Simulation summary

* low-density amorphous structure of InGaZnO4 at 5.53 grams per cubic centimetre, O atom (bonded to 1 In, 1 Ga and 2 Zn at 1.86 to 2.33 Å), melt-quench model no. 2, without defects: HSE06 on r2SCAN geometries (remark: such values missed their lab check; a learned potential made the glass) ¹⁷O quadrupole coupling C_Q (eQV_zz/h) -3.64 MHz